| Formula | Space group | Method | Result |
|---|---|---|---|
| Fe2MnGa | I4/mmm | r2SCAN meta-GGA | number of electrons in occupied 3d states per Fe atom 6.8; iron 3d band centre (filled states only, Fermi level at zero) -2.68 eV; number of electrons in occupied 3d states per Mn atom 5.7; manganese 3d band centre (filled states only, Fermi level at zero) -2.93 eV; number of electrons in occupied 4s states per Ga atom 1.3; gallium 4s band centre (filled states only, Fermi level at zero) -7.61 eV |
| SrMn4O8 | C2/m | GW (G₀W₀@r²SCAN) | calculated min. direct gap 2.86 eV; bandgap calculated with spin–orbit coupling (SOC) 2.46 eV; magnitude of the valence-band-edge exchange splitting 1.93 eV; abs(E_CBM↑ − E_CBM↓) 0.15 eV; quasi-particle pole strength at the valence band top 0.71; spectral weight of the quasiparticle peak at the CBM 0.71 |
| Y4Zn | C2/m | r2SCAN meta-GGA | stiffness matrix element C46 -0.6 GPa |
| Y3Pt8Zn | R3m | r2SCAN meta-GGA | unscreened free-carrier plasma energy ħω_p 3.43 eV; minimum principal-axis bare plasma energy ħω_p,min 3.33 eV; αs (opaque sample) 42 %; visible light transmittance of a 10 nm film 15 %; width of the hyperbolic region 0.00 eV; avg. Im ε_inter for λ from 800 to 2500 nm 35 |